According to HISS, Rh2SnTi [I4/mmm, no. 139] has a mean density of states in a window of roughly ±0.2 eV centred on EF of 0.086 states/eV per atom. At the GAM level, AlGaIn2P4 [P3m1, no. 156] (remark: without LO-TO splitting) shows a top zone-centre optical mode of 430 cm-1. According to GFN1-xTB (tight binding), Be3Se4Zn [P-43m, no. 215] (external pressure of 12 GPa) has a volume per atom of 16.6 Å³/atom. According to LAK, CrPb2 [P6422] (remark: doubtful: it includes the strain energy of another functional's geometry) has a heat of formation of 0.49 eV per atom. At the HSE06 hybrid DFT level, Cs2GeHgSe4 [I-4, no. 82] shows a heat of formation of -0.80 eV per atom. According to GGA-PBEsol, Al4AsSb3 [P21, no. 4] (remark: doubtful: differences from other cells or methods may come from unequal k-meshes, smearings or other settings) has a maximum zone-centre vibrational frequency of the computational cell of 321.6 cm-1. As measured, AlN (P63mc) has a bulk modulus of 201 GPa (ceramic, hot pressed, 1% porosity). According to GGA-PBEsol, AlN [P42/mnm] has a B0 of 190 GPa. According to DFT-LDA, Au3In [Pmm2, no. 25] has a theoretical band gap Eg of 0.00 eV.